First-principles data

[HSE06 on r2SCAN geometries] amorphous-phase InGaZnO4, O atom (bonded to 1 Ga and 2 Zn; 2.89 Å from the defect) at an O vacancy (charge 0; the missing O was bonded to 1 In and 3 Zn; nearest metals Zn at 1.6 Å, Zn at 1.8 Å, In at 1.9 Å, Zn at 2.5 Å and Ga at 3.3 Å) (remark: such values missed their lab check; a learned potential made the glass): quadrupole coupling C_Q of ¹⁷O = 5.63 MHz
[HSE06 on r2SCAN geometries] amorphous In-Ga oxide (In:Ga = 3:1), O atom (bonded to 4 In; 3.23 Å from the defect) at interstitial H (charge +1; as a hydroxyl; nearest metals Ga at 2.4 Å, In at 2.5 Å, Ga at 2.5 Å, In at 2.6 Å and In at 3.3 Å) (remark: such values missed their lab check; a learned potential made the glass): quadrupole coupling C_Q of ¹⁷O = 3.21 MHz
[DFT-r2SCAN] amorphous oxide of In and Ga in the atomic ratio 1:1, O atom (bonded to 1 In and 2 Ga at 1.84 to 2.18 Å), non-defective cell, melt-quench realization 3 (remark: such values missed their lab check; a learned potential made the glass): quadrupole coupling C_Q of ¹⁷O = 5.72 MHz, field-gradient asymmetry η = 0.44
[DFT-r2SCAN] amorphous mixed oxide of indium, gallium and zinc in the atomic proportions 4:2:3, O atom (bonded to 1 Ga and 2 Zn; to 1 Ga and 3 Zn without the defect; 3.33 Å from the defect) at an O vacancy (charge +2; the missing O was bonded to 1 In, 2 Ga and 1 Zn; nearest metals In at 2.2 Å, Ga at 2.2 Å, Ga at 2.4 Å, Zn at 3.1 Å and Ga at 3.2 Å) (remark: such values missed their lab check; a learned potential made the glass; the structure isn't a minimum in HSE06): quadrupole coupling C_Q of ¹⁷O = 4.03 MHz, field-gradient asymmetry η = 0.79
[LAK on r2SCAN geometries] amorphous-phase Ga2O3, O atom (neighbours Ga at 1.78 Å (which has 4 O), Ga at 1.82 Å (4 O); 2.53 Å from the defect) at interstitial H (charge -1; as H on metal; nearest metals Ga at 1.6 Å, Ga at 2.2 Å, Ga at 2.5 Å, Ga at 2.6 Å and Ga at 3.2 Å) (remark: such values missed their lab check; a learned potential made the glass; usually not the lowest form at this charge; includes a lasting rearrangement of the glass; the sign means little, as η is near 1): quadrupole coupling C_Q of ¹⁷O = -4.53 MHz, field-gradient asymmetry η = 0.86
[LAK on r2SCAN geometries] amorphous oxide of Ga and Zn in the atomic ratio 2:1, O atom (bonded to 2 Ga and 2 Zn at 1.85 to 2.16 Å), non-defective cell, melt-quench realization 1 (remark: such values missed their lab check; a learned potential made the glass): quadrupole coupling C_Q of ¹⁷O = -3.41 MHz
[LAK on r2SCAN geometries] amorphous oxide of In and Zn in the atomic ratio 1:1, O atom (bonded to 4 In; 3.49 Å from the defect) at interstitial H (charge -1; as H on metal; nearest metals In at 1.8 Å, Zn at 2.3 Å, Zn at 2.6 Å, Zn at 2.7 Å and In at 3.2 Å) (remark: such values missed their lab check; a learned potential made the glass; usually not the lowest form at this charge; the sign means little, as η is near 1): quadrupole coupling C_Q of ¹⁷O = 1.00 MHz
[HSE06 on r2SCAN geometries] amorphous mixed oxide of indium, gallium and zinc in the atomic proportions 2:1:1, O atom (bonded to 1 In, 1 Ga and 1 Zn; 3.97 Å from the defect) at interstitial H (charge +1; as a hydroxyl; nearest metals Zn at 2.2 Å, Ga at 2.4 Å, Zn at 2.4 Å, In at 2.6 Å and In at 2.8 Å) (remark: such values missed their lab check; a learned potential made the glass): quadrupole coupling C_Q of ¹⁷O = 4.67 MHz
[DFT-r2SCAN] amorphous In-Ga-Zn oxide (In:Ga:Zn = 5:1:3), O atom (bonded to 3 In and 2 Zn; to 2 In and 2 Zn without the defect; 2.80 Å from the defect) at an O vacancy holding one H (charge +1; as H on metal; the missing O was bonded to 3 In and 1 Zn; nearest metals Zn at 1.6 Å, In at 2.1 Å, In at 2.6 Å, Zn at 3.0 Å and In at 3.0 Å) (remark: such values missed their lab check; a learned potential made the glass): quadrupole coupling C_Q of ¹⁷O = -1.69 MHz, field-gradient asymmetry η = 0.45
[DFT-r2SCAN] amorphous mixed oxide of indium, gallium and zinc in the atomic proportions 2:1:2, O atom (bonded to 1 Ga and 3 Zn; 3.15 Å from the defect) at an O vacancy holding one H (charge -1; as H on metal; the missing O was bonded to 1 In, 1 Ga and 1 Zn; nearest metals Ga at 1.9 Å, Zn at 1.9 Å, In at 2.2 Å, In at 3.5 Å and Ga at 3.5 Å) (remark: such values missed their lab check; a learned potential made the glass; it may ionize in a larger cell; metals trap two of the electrons, and in HSE06 such forms are almost never as stable as charge +1): quadrupole coupling C_Q of ¹⁷O = 1.10 MHz, field-gradient asymmetry η = 0.81
[HSE06 on r2SCAN geometries] amorphous In-Zn oxide (In:Zn = 1:3), O atom (bonded to 4 In at 2.12 to 2.63 Å), defect-free, quenched sample 3 (remark: such values missed their lab check; a learned potential made the glass; the sign means little, as η is near 1): quadrupole coupling C_Q of ¹⁷O = 3.56 MHz
[r2SCAN with semicore states] amorphous oxide of In and Zn in the atomic ratio 1:5, O atom (bonded to 1 In and 3 Zn at 1.92 to 2.25 Å) (the lower in coupling of 2 such), non-defective cell, melt-quench realization 1 (remark: such values missed their lab check; a learned potential made the glass): quadrupole coupling C_Q of ¹⁷O = -2.62 MHz
[DFT-r2SCAN] amorphous In-Ga-Zn oxide (In:Ga:Zn = 3:1:2), O atom (bonded to 3 In and 1 Zn; 3.17 Å from the defect) at an O vacancy (charge 0; the missing O was bonded to 2 In and 1 Ga; nearest metals In at 1.7 Å, In at 2.3 Å, Ga at 2.4 Å, Ga at 3.1 Å and Zn at 3.5 Å) (remark: such values missed their lab check; a learned potential made the glass; it may ionize in a larger cell): quadrupole coupling C_Q of ¹⁷O = 3.35 MHz, field-gradient asymmetry η = 0.10
[LAK on r2SCAN geometries] amorphous In-Ga-Zn oxide (In:Ga:Zn = 3:1:1), O atom (bonded to 2 In and 1 Zn; 2.70 Å from the defect) at an O vacancy holding two H (charge 0; as two H on metals; the missing O was bonded to 3 In and 1 Ga; nearest metals Ga at 1.8 Å, In at 2.3 Å, In at 2.7 Å, In at 2.7 Å and In at 3.4 Å) (remark: such values missed their lab check; a learned potential made the glass): quadrupole coupling C_Q of ¹⁷O = 5.67 MHz
[HSE06 on r2SCAN geometries] amorphous In-Ga-Zn oxide (In:Ga:Zn = 10:1:1), O atom (bonded to 4 In; 3.48 Å from the defect) at interstitial H (charge -1; as a hydroxyl; nearest metals In at 2.6 Å, In at 2.6 Å, In at 2.6 Å, In at 2.7 Å and In at 3.4 Å) (remark: such values missed their lab check; a learned potential made the glass; it may ionize in a larger cell; metals trap two of the electrons, and in HSE06 such forms are almost never as stable as charge +1): quadrupole coupling C_Q of ¹⁷O = 2.31 MHz
[DFT-r2SCAN] amorphous oxide of Ga and Zn in the atomic ratio 1:5, O atom (bonded to 1 Ga and 2 Zn; 3.81 Å from the defect) at interstitial H (charge +1; as a hydroxyl; nearest metals Zn at 2.4 Å, Zn at 2.4 Å, Zn at 2.6 Å, Zn at 2.8 Å and Zn at 2.8 Å) (remark: such values missed their lab check; a learned potential made the glass; includes a lasting rearrangement of the glass): quadrupole coupling C_Q of ¹⁷O = 4.34 MHz, field-gradient asymmetry η = 0.07